Calculated properties

compound  symmetry  case  functional  remark  result
MgSnO2  Pm  on the lattice of MgZnO2  PBE  -  average nearest-neighbor distance ⟨dNN⟩ 1.954 Å; mean Sn-site bond distance (CN = 4) 2.256 Å
Hf2NbTiO8  P-42m  +1.6% uniaxial strain along [001], other dimensions held  PBE  -  average nearest-neighbor distance ⟨dNN⟩ 1.983 Å; minimum first-shell distance around Nb 2.028 Å; distance from Nb to its farthest first-shell neighbor 2.028 Å
Ca6SnGeO2  P4/mmm  +2.4% biaxial strain in the (001) plane, other dimensions held  PBEsol  -  average nearest-neighbor distance ⟨dNN⟩ 2.587 Å; minimum first-shell distance around Ge 3.354 Å; distance from Ge to its farthest first-shell neighbor 3.421 Å
AsF5  I4/m  +1% biaxial strain in the (001) plane, other dimensions held  rev-vdW-DF2  doubtful  average nearest-neighbor distance ⟨dNN⟩ 1.776 Å; minimum first-shell distance around F 1.743 Å
TaMo2B6  P6/mmm  +1.5% shear strain between [11-20] and [1-100]  PBEsol  -  average nearest-neighbor distance ⟨dNN⟩ 1.965 Å; minimum first-shell distance around B 1.753 Å; distance from B to its farthest first-shell neighbor 1.777 Å
chalcopyrite BeSiN2  I-42d  +2.4% uniaxial strain along [001], other dimensions held  PBE  -  average nearest-neighbor distance ⟨dNN⟩ 1.773 Å; minimum first-shell distance around Be 1.794 Å; distance from Be to its farthest first-shell neighbor 1.794 Å
Li4SnSiAs4  Amm2  on the lattice of Li4SnSiP4  PBEsol  -  average nearest-neighbor distance ⟨dNN⟩ 2.437 Å; average first-shell bond length around the As site 2.496 Å
tetragonal PbTiO3  P4mm  +3% uniaxial strain along [110], other dimensions held  PBE  -  average nearest-neighbor distance ⟨dNN⟩ 1.999 Å; minimum first-shell distance around Ti 1.737 Å; distance from Ti to its farthest first-shell neighbor 1.737 Å
MnFe2  C2/m  -2.4% biaxial strain in the (010) plane, other dimensions held  PBEsol  -  average nearest-neighbor distance ⟨dNN⟩ 2.381 Å; minimum first-shell distance around Mn 2.385 Å; distance from Mn to its farthest first-shell neighbor 2.428 Å
HfMo2ReS8  P3m1  -4.5% uniaxial strain along [0001], other dimensions held  PBE+D3(BJ)  -  average nearest-neighbor distance ⟨dNN⟩ 2.426 Å; minimum first-shell distance around S 2.382 Å; distance from S to its farthest first-shell neighbor 2.497 Å
rhombohedral BaTiO3  -  +3% biaxial strain in the (0001) plane, other dimensions held  PBE  -  average nearest-neighbor distance ⟨dNN⟩ 2.053 Å; minimum first-shell distance around O 1.861 Å; distance from O to its farthest first-shell neighbor 1.861 Å
CdSe  -  2D form  PBE  -  average nearest-neighbor distance ⟨dNN⟩ 2.770 Å; separation of the outermost nuclei along the surface normal 3.262 Å; unit-cell edge length a 3.937 Å; mean Cd-site bond distance (CN = 3) 2.808 Å